- Al(CH3)2I(ads) → Al(CH3)2(ads) + I(ads) on the Mo(111) surface: rev-vdW-DF2 breaking Al-I bond distance at the TS 3.90 angstrom, absolute value of the transition-state imaginary frequency, frozen slab 32 1/cm, q_Bader(ads) at the TS -0.31 e, zero-point energy correction to the forward activation energy 0.01 eV
- I atom transfer from adsorbed AlH3I to the Al-terminated Al3Ta(110) surface, leaving AlH3*: rev-vdW-DF2 breaking Al-I bond distance at the TS 2.99 angstrom, absolute value of the transition-state imaginary frequency, frozen slab 164 1/cm, q_Bader(ads) at the TS -1.36 e, zero-point energy correction to the forward activation energy -0.02 eV
- reaction Al(dmap)I* → Al(dmap)* + I* on Al-terminated θ-CuAl2(001), dmap: 1-dimethylamino-2-propoxide: rev-vdW-DF2 breaking Al-I bond distance at the TS 3.93 angstrom, absolute value of the transition-state imaginary frequency, frozen slab 21 1/cm, q_Bader(ads) at the TS -0.61 e, zero-point energy correction to the forward activation energy -0.01 eV
- decomposition AlF2I* → AlF2* + I* over Al-terminated γ-TiAl(110): rev-vdW-DF2 breaking Al-I bond distance at the TS 3.09 angstrom, absolute value of the transition-state imaginary frequency, frozen slab 28 1/cm, q_Bader(ads) at the TS -1.24 e, zero-point energy correction to the forward activation energy -0.01 eV